At the DFT (r2SCAN) level, a dilute Co solute in Ta5NbC4 [C2/m] shows a heat of solution of Co of 1.93 eV, a heat of solution of Co at saturation of 1.93 eV and a change of volume by one atom of Co of -3.9 Å³.
At the DFT (r2SCAN) level, cobalt dissolved at low concentration in TaRu₇ [P-6m2] shows a heat of solution of Co of 0.32 eV, a heat of solution of Co at saturation of 0.32 eV and a change of volume by one atom of Co of -6.6 Å³.
At the DFT (r2SCAN) level, cobalt dissolved at low concentration in Ni₇PdSi₈ [P-1] shows a heat of solution of Co of -1.13 eV, a heat of solution of Co at saturation of 0.14 eV and a change of volume by one atom of Co of -7.0 Å³.
According to DFT (r2SCAN), cobalt dissolved at low concentration in Ta₄AlC₃ [P6₃/mmc] has a heat of solution of Co of 0.51 eV, a heat of solution of Co at saturation of 1.54 eV and a change of volume by one atom of Co of -2.0 Å³.
According to DFT-PBEsol, cobalt dissolved at low concentration in Hf₆C₅N [C2/m] has a heat of solution of Co of 2.66 eV, a heat of solution of Co at saturation of 3.05 eV and a change of volume by one atom of Co of 7.9 Å³.
According to DFT (r2SCAN), cobalt dissolved at low concentration in Pt₂Si₃ [P6₃/mmc] has a heat of solution of Co of -0.98 eV, a heat of solution of Co at saturation of 0.26 eV, a change of volume by one atom of Co of -7.9 Å³ and a binding energy of Co with a vacancy of -0.42 eV.